DFT results

- a-Ga2O3, Ga atom (neighbours O at 1.84, 1.87 and 1.89 Å; nearest metal Ga at 3.01 Å; 1.67 Å from the defect) with the most spin in its sphere at an O vacancy (charge +1; the missing O was bonded to 3 Ga; nearest metals Ga at 1.7 Å, Ga at 2.1 Å, Ga at 2.4 Å, Ga at 3.2 Å and Ga at 3.4 Å): HSE06 on r2SCAN geometries (remark: not checked against measurements; a learned potential made the glass; this method's Ga and In couplings were 30 to 70% too small in two measured radicals; the isotropic part lacks core polarization; this form is never the stable one in HSE06) ⁶⁹Ga isotropic hyperfine coupling constant 3745 MHz, principal hyperfine parameter A_ii(⁶⁹Ga), smallest by absolute value 3665 MHz, ⁶⁹Ga hyperfine principal value (intermediate in magnitude) 3667 MHz, ⁶⁹Ga hyperfine coupling A_zz (largest-magnitude principal value) 3901 MHz
- amorphous 3:2:1 indium-gallium-zinc oxide, Ga atom (neighbours O at 1.84, 1.84 and 1.86 Å; nearest metal In at 2.87 Å; 1.82 Å from the defect) with the most spin in its sphere at an O vacancy (charge +1; the missing O was bonded to 3 In and 1 Ga; nearest metals Ga at 1.8 Å, In at 2.3 Å, In at 2.6 Å, In at 2.7 Å and In at 3.7 Å): r²SCAN (remark: not checked against measurements; a learned potential made the glass; this method's Ga and In couplings were 30 to 70% too small in two measured radicals; the isotropic part lacks core polarization; this form is never the stable one in HSE06) ⁶⁹Ga isotropic hyperfine coupling constant 1822 MHz, principal hyperfine parameter A_ii(⁶⁹Ga), smallest by absolute value 1761 MHz, ⁶⁹Ga hyperfine principal value (intermediate in magnitude) 1762 MHz, ⁶⁹Ga hyperfine coupling A_zz (largest-magnitude principal value) 1941 MHz
- amorphous 1:2:1 indium-gallium-zinc oxide, Ga atom (neighbours O at 1.82, 1.87, 1.90 and 1.93 Å; nearest metal Zn at 3.20 Å; 2.46 Å from the defect) at interstitial H (charge 0; as H on metal; nearest metals Zn at 1.8 Å, Ga at 2.5 Å, Ga at 2.9 Å, Ga at 3.0 Å and Ga at 3.1 Å): LAK on r2SCAN geometries (remark: a learned potential made the glass; the isotropic part lacks core polarization; this form is never the stable one in HSE06) ⁶⁹Ga isotropic hyperfine coupling constant -50.0 MHz, principal hyperfine parameter A_ii(⁶⁹Ga), smallest by absolute value -49.4 MHz, ⁶⁹Ga hyperfine principal value (intermediate in magnitude) -50.2 MHz, ⁶⁹Ga hyperfine coupling A_zz (largest-magnitude principal value) -50.5 MHz
- a-InGaZnO4 obtained at a quenching rate of 3 K ps⁻¹, Ga atom (neighbours O at 1.82, 1.82 and 1.89 Å; nearest metal In at 2.81 Å; 1.9 Å from the defect) with the most spin in its sphere at an O vacancy holding one H (charge 0; as H on metal; the missing O was bonded to 2 In, 1 Ga and 1 Zn; nearest metals Zn at 1.9 Å, Ga at 1.9 Å, In at 2.0 Å, In at 2.4 Å and Zn at 3.2 Å): LAK on r2SCAN geometries (remark: not checked against measurements; a learned potential made the glass; it may ionize in a larger cell; the isotropic part lacks core polarization; this form is never the stable one in HSE06) ⁶⁹Ga isotropic hyperfine coupling constant 1331 MHz, principal hyperfine parameter A_ii(⁶⁹Ga), smallest by absolute value 1262 MHz, ⁶⁹Ga hyperfine principal value (intermediate in magnitude) 1264 MHz, ⁶⁹Ga hyperfine coupling A_zz (largest-magnitude principal value) 1468 MHz
- amorphous oxide of Ga and Zn in the atomic ratio 5:1, Ga atom (neighbours O at 1.78, 1.84, 1.90 and 1.91 Å; nearest metal Ga at 2.92 Å; 4.43 Å from the defect) at an O vacancy (charge +1; the missing O was bonded to 3 Ga; nearest metals Ga at 1.5 Å, Ga at 1.9 Å, Ga at 2.2 Å, Ga at 3.2 Å and Ga at 3.6 Å): r²SCAN (remark: not checked against measurements; a learned potential made the glass; this method's Ga and In couplings were 30 to 70% too small in two measured radicals; the isotropic part lacks core polarization; this form is never the stable one in HSE06) ⁶⁹Ga isotropic hyperfine coupling constant 22.1 MHz, principal hyperfine parameter A_ii(⁶⁹Ga), smallest by absolute value 20.0 MHz, ⁶⁹Ga hyperfine principal value (intermediate in magnitude) 20.7 MHz, ⁶⁹Ga hyperfine coupling A_zz (largest-magnitude principal value) 25.6 MHz
- amorphous In-Ga oxide (In:Ga = 1:2), Ga atom (neighbours O at 1.86, 1.86 and 1.88 Å; nearest metal Ga at 2.76 Å; 1.92 Å from the defect) with the most spin in its sphere at an O vacancy (charge +1; the missing O was bonded to 4 Ga; nearest metals Ga at 1.9 Å, Ga at 2.3 Å, Ga at 2.3 Å, Ga at 2.4 Å and Ga at 3.2 Å): LAK on r2SCAN geometries (remark: not checked against measurements; a learned potential made the glass; the isotropic part lacks core polarization; this form is never the stable one in HSE06) ⁶⁹Ga isotropic hyperfine coupling constant 2106 MHz, principal hyperfine parameter A_ii(⁶⁹Ga), smallest by absolute value 2021 MHz, ⁶⁹Ga hyperfine principal value (intermediate in magnitude) 2023 MHz, ⁶⁹Ga hyperfine coupling A_zz (largest-magnitude principal value) 2273 MHz
- amorphous 1:4:1 indium-gallium-zinc oxide, Ga atom (neighbours O at 1.82, 1.85, 1.86 and 1.89 Å; nearest metal Ga at 3.14 Å; 4.35 Å from the defect) at an O vacancy (charge +1; the missing O was bonded to 1 In and 2 Ga; nearest metals In at 1.2 Å, Ga at 2.6 Å, Ga at 3.1 Å, Ga at 3.3 Å and Zn at 3.4 Å): LAK on r2SCAN geometries (remark: not checked against measurements; a learned potential made the glass; the isotropic part lacks core polarization; this form is never the stable one in HSE06) ⁶⁹Ga isotropic hyperfine coupling constant 40.8 MHz, principal hyperfine parameter A_ii(⁶⁹Ga), smallest by absolute value 37.4 MHz, ⁶⁹Ga hyperfine principal value (intermediate in magnitude) 37.8 MHz, ⁶⁹Ga hyperfine coupling A_zz (largest-magnitude principal value) 47.0 MHz
- amorphous oxide of In and Ga in the atomic ratio 1:5, Ga atom (neighbours O at 1.84, 1.88 and 1.88 Å; nearest metal Ga at 2.80 Å; 1.82 Å from the defect) with the most spin in its sphere at an O vacancy (charge +1; the missing O was bonded to 1 In and 2 Ga; nearest metals Ga at 1.8 Å, Ga at 2.0 Å, In at 2.1 Å, Ga at 3.6 Å and Ga at 3.6 Å): HSE06 on r2SCAN geometries (remark: not checked against measurements; a learned potential made the glass; this method's Ga and In couplings were 30 to 70% too small in two measured radicals; the isotropic part lacks core polarization; this form is never the stable one in HSE06) ⁶⁹Ga isotropic hyperfine coupling constant 1821 MHz, principal hyperfine parameter A_ii(⁶⁹Ga), smallest by absolute value 1756 MHz, ⁶⁹Ga hyperfine principal value (intermediate in magnitude) 1758 MHz, ⁶⁹Ga hyperfine coupling A_zz (largest-magnitude principal value) 1950 MHz
- amorphous 1:3:6 indium-gallium-zinc oxide, Ga atom (neighbours O at 1.85, 1.87 and 1.91 Å; H at 1.85 Å; nearest metal Ga at 2.72 Å; 1.8 Å from the defect) at an O vacancy holding one H (charge 0; as H on metal; the missing O was bonded to 1 Ga and 3 Zn; nearest metals Ga at 1.8 Å, Zn at 1.9 Å, Zn at 2.4 Å, Zn at 2.7 Å and Ga at 2.9 Å): HSE06 on r2SCAN geometries (remark: not checked against measurements; a learned potential made the glass; it may ionize in a larger cell; this method's Ga and In couplings were 30 to 70% too small in two measured radicals; the isotropic part lacks core polarization; this form is never the stable one in HSE06) ⁶⁹Ga isotropic hyperfine coupling constant 1084 MHz, principal hyperfine parameter A_ii(⁶⁹Ga), smallest by absolute value 1047 MHz, ⁶⁹Ga hyperfine principal value (intermediate in magnitude) 1051 MHz, ⁶⁹Ga hyperfine coupling A_zz (largest-magnitude principal value) 1155 MHz
- amorphous In-Ga-Zn oxide (In:Ga:Zn = 1:3:2), Ga atom (neighbours O at 1.80, 1.90 and 1.92 Å; nearest metal In at 3.03 Å; 2.33 Å from the defect) with the most spin in its sphere at an O vacancy holding one H (charge 0; as H on metal; the missing O was bonded to 1 In and 3 Ga; nearest metals Ga at 1.7 Å, In at 2.2 Å, Ga at 2.3 Å, Ga at 2.4 Å and Ga at 3.0 Å): LAK on r2SCAN geometries (remark: not checked against measurements; a learned potential made the glass; the isotropic part lacks core polarization; this form is never the stable one in HSE06) ⁶⁹Ga isotropic hyperfine coupling constant 1599 MHz, principal hyperfine parameter A_ii(⁶⁹Ga), smallest by absolute value 1531 MHz, ⁶⁹Ga hyperfine principal value (intermediate in magnitude) 1532 MHz, ⁶⁹Ga hyperfine coupling A_zz (largest-magnitude principal value) 1736 MHz
- amorphous oxide of Ga and Zn in the atomic ratio 2:1, Ga atom (neighbours O at 1.82, 1.85, 1.85 and 1.87 Å; nearest metal Ga at 3.03 Å; 2.55 Å from the defect) at interstitial H (charge 0; as H on metal; nearest metals Zn at 1.7 Å, Ga at 1.9 Å, Ga at 2.6 Å, Zn at 2.8 Å and Ga at 3.4 Å): r²SCAN (remark: a learned potential made the glass; the structure isn't a minimum in HSE06; this method's Ga and In couplings were 30 to 70% too small in two measured radicals; the isotropic part lacks core polarization; this form is never the stable one in HSE06) ⁶⁹Ga isotropic hyperfine coupling constant -28.4 MHz, principal hyperfine parameter A_ii(⁶⁹Ga), smallest by absolute value -27.7 MHz, ⁶⁹Ga hyperfine principal value (intermediate in magnitude) -28.5 MHz, ⁶⁹Ga hyperfine coupling A_zz (largest-magnitude principal value) -28.9 MHz
- amorphous 1:1:4 indium-gallium-zinc oxide, Ga atom (neighbours O at 1.85, 1.85 and 1.87 Å; nearest metal Zn at 3.07 Å; 1.76 Å from the defect) with the most spin in its sphere at an O vacancy (charge +1; the missing O was bonded to 1 Ga and 2 Zn; nearest metals Ga at 1.8 Å, Zn at 2.0 Å, Zn at 2.3 Å, Zn at 3.1 Å and Zn at 3.1 Å): HSE06 on r2SCAN geometries (remark: not checked against measurements; a learned potential made the glass; this method's Ga and In couplings were 30 to 70% too small in two measured radicals; the isotropic part lacks core polarization; this form is never the stable one in HSE06) ⁶⁹Ga isotropic hyperfine coupling constant 2033 MHz, principal hyperfine parameter A_ii(⁶⁹Ga), smallest by absolute value 1960 MHz, ⁶⁹Ga hyperfine principal value (intermediate in magnitude) 1962 MHz, ⁶⁹Ga hyperfine coupling A_zz (largest-magnitude principal value) 2176 MHz
- amorphous oxide of Ga and Zn in the atomic ratio 1:1, Ga atom (neighbours O at 1.81, 1.83, 1.87 and 1.90 Å; nearest metal Zn at 3.05 Å; 4.19 Å from the defect) at an O vacancy (charge +1; the missing O was bonded to 2 Ga and 1 Zn; nearest metals Ga at 1.6 Å, Zn at 2.6 Å, Ga at 2.7 Å, Ga at 3.1 Å and Zn at 3.2 Å): HSE06 on r2SCAN geometries (remark: not checked against measurements; a learned potential made the glass; this method's Ga and In couplings were 30 to 70% too small in two measured radicals; the isotropic part lacks core polarization; this form is never the stable one in HSE06) ⁶⁹Ga isotropic hyperfine coupling constant 91.0 MHz, principal hyperfine parameter A_ii(⁶⁹Ga), smallest by absolute value 86.0 MHz, ⁶⁹Ga hyperfine principal value (intermediate in magnitude) 86.0 MHz, ⁶⁹Ga hyperfine coupling A_zz (largest-magnitude principal value) 100 MHz
- amorphous 2:3:1 indium-gallium-zinc oxide, Ga atom (neighbours O at 1.82, 1.86, 1.86 and 1.86 Å; nearest metal In at 3.04 Å; 4.83 Å from the defect) at an O vacancy (charge +1; the missing O was bonded to 1 In, 2 Ga and 1 Zn; nearest metals Ga at 1.8 Å, Ga at 2.3 Å, In at 2.3 Å, Zn at 2.8 Å and Ga at 3.4 Å): HSE06 on r2SCAN geometries (remark: not checked against measurements; a learned potential made the glass; this method's Ga and In couplings were 30 to 70% too small in two measured radicals; the isotropic part lacks core polarization; this form is never the stable one in HSE06) ⁶⁹Ga isotropic hyperfine coupling constant 41.3 MHz, principal hyperfine parameter A_ii(⁶⁹Ga), smallest by absolute value 38.9 MHz, ⁶⁹Ga hyperfine principal value (intermediate in magnitude) 39.4 MHz, ⁶⁹Ga hyperfine coupling A_zz (largest-magnitude principal value) 45.7 MHz
- amorphous oxide of In and Ga in the atomic ratio 1:1, Ga atom (neighbours O at 1.81, 1.84, 1.85 and 1.89 Å; nearest metal Ga at 3.08 Å; 4.64 Å from the defect) at an O vacancy (charge +1; the missing O was bonded to 3 Ga; nearest metals Ga at 2.0 Å, Ga at 2.0 Å, Ga at 2.4 Å, In at 3.4 Å and Ga at 3.7 Å): HSE06 on r2SCAN geometries (remark: not checked against measurements; a learned potential made the glass; it may ionize in a larger cell; this method's Ga and In couplings were 30 to 70% too small in two measured radicals; the isotropic part lacks core polarization; this form is never the stable one in HSE06) ⁶⁹Ga isotropic hyperfine coupling constant 123 MHz, principal hyperfine parameter A_ii(⁶⁹Ga), smallest by absolute value 119 MHz, ⁶⁹Ga hyperfine principal value (intermediate in magnitude) 119 MHz, ⁶⁹Ga hyperfine coupling A_zz (largest-magnitude principal value) 130 MHz
- amorphous oxide of Ga and Zn in the atomic ratio 1:5, Ga atom (neighbours O at 1.87, 1.95 and 1.97 Å; H at 1.77 Å; nearest metal Zn at 2.71 Å; 1.63 Å from the defect) with the most spin in its sphere at an O vacancy holding one H (charge 0; as H on metal; the missing O was bonded to 1 Ga and 3 Zn; nearest metals Ga at 1.6 Å, Zn at 2.0 Å, Zn at 2.1 Å, Zn at 2.8 Å and Ga at 3.2 Å): LAK on r2SCAN geometries (remark: not checked against measurements; a learned potential made the glass; the isotropic part lacks core polarization; this form is never the stable one in HSE06) ⁶⁹Ga isotropic hyperfine coupling constant 1202 MHz, principal hyperfine parameter A_ii(⁶⁹Ga), smallest by absolute value 1142 MHz, ⁶⁹Ga hyperfine principal value (intermediate in magnitude) 1151 MHz, ⁶⁹Ga hyperfine coupling A_zz (largest-magnitude principal value) 1313 MHz